α-cristobalite SiO2(101) with a trimethylsiloxy grafting density of 2.4 nm⁻² and 2.4 OH groups per nm², band of the rock of CH3 bonded to Si (mixed with the motion of the slab's own bonds; 4 modes per cell) at the reacting site before the step O-H* + SiMe3(NMe2) → O-SiMe3* + HNMe2, cell covering 1.6 square nanometres
functional: r2SCAN+rVV10
remark: such values missed their lab check in r2SCAN+rVV10; one of several forms of this termination; less sure, as it couples to atoms that were held
lowest harmonic frequency in the band: 784 cm⁻¹
harmonic frequency ω of the band's highest-frequency mode: 801 cm⁻¹